Simulation summary

| formula | symmetry | method | volumetric mass density [g/cm^3] | decomposition energy (negative if stable) [meV per atom] | E_coh [eV/atom] |
|---|---|---|---|---|---|
| orthorhombic CaZrSe3 | Cmcm | r2SCAN | 4.94 | 64 | 4.88 |